DFT results

Q: What does OFR2 give for the Sr-Ca-Al-Ga compound SrCaAlGa (F-43m)?
A: The formation energy per atom is -0.26 eV atom⁻¹.

Task: estimate the SG4 result for β-platinum dioxide (-1.5% [001] uniaxial strain).
Answer: V/N 10.6 Å^3/atom

Task: estimate the AM05 result for VSnO4 (Cmmm).
Answer: largest on-site spin moment 0.989 μ_B

Q: What does r²SCAN give for Hg5SSe4 (R3m)?
A: The crystallographic density Dx is 7.779 g/cm^3, the mean nearest-neighbour (NN) spacing is 2.643 Å, the cell length a is 4.336 Å, the lattice constant c is 53.13 Å and the mean distance d_avg of the 4 nearest atoms from the Hg site is 2.656 Å.

Task: estimate the MS-B86bl result for the Ca-Y-Ru compound CaY2Ru (P4/mmm).
Answer: formation energy per atom -0.18 eV atom⁻¹

Q: What does r²SCAN give for hafnium monoboride (P21/m)?
A: The electronic density of states near the Fermi level (within about 0.4 eV) is 0.464 states/eV per atom.

Q: What does MACE-MPA-0 (machine-learned potential) give for the Ta-Pt compound Ta5Pt (Cmmm)?
A: The formation energy per atom is -0.23 eV atom⁻¹.

Q: What does GGA-PBEsol give for Na2S2O5 (P21/m)?
A: The frequency of the highest optical mode at Γ in the computed cell is 1171 cm^-1.

Task: estimate the GGA-PBEsol result for indium gallium arsenide (InGaAs2) (P4/nmm) (remark: doubtful).
Answer: electronic density of states near the Fermi level (within about 0.4 eV) 0.356 states/eV per atom

Task: estimate the PET-MAD-S 1.6 (machine-learned potential) result for antiperovskite Ti3AlC.
Answer: V/N 14.5 Å^3/atom

Task: estimate the PET-MAD-S 1.6 (machine-learned potential) result for Na6OPo2 (P-3m1) (remark: without LO-TO splitting).
Answer: highest phonon wavenumber at q = 0 (without LO–TO splitting) 355 cm^-1

Task: estimate the GGA-PBEsol result for Sc2GaAl3P6 (P31m).
Answer: elastic tensor component C33 103.0 GPa, elastic tensor component C44 19.70 GPa, frequency of the highest optical mode at Γ in the computed cell 397.2 cm^-1, ν_VRH 0.372, longitudinal wave speed cL in a polycrystal 6.289 km s⁻¹ and transverse acoustic velocity vT in polycrystalline form 2.837 km s⁻¹

Q: What does MACE-MPA-0 (machine-learned potential) give for Cd4HgZnTe6 (P3m1)?
A: The V/N is 35.6 Å^3/atom.

Q: What does r²SCAN give for the Ca-Pd-Zn compound CaPdZn (Imma)?
A: The formation energy per atom is -0.60 eV atom⁻¹.

Task: estimate the HSE result for L12 Pd3Sn (Pm-3m) (+1.5% biaxial strain in the (111) plane, other dimensions held).
Answer: E_strained − E_unstrained 8.356 meV/atom and ⟨σ∥⟩ (tension positive) 5.228 GPa

Q: What does GGA-PBEsol give for the W-Mn-Al compound WMnAl (I4mm) (keeping the CrMnAl lattice) (remark: without LO-TO splitting)?
A: The highest phonon wavenumber at q = 0 (without LO–TO splitting) is 444 cm^-1.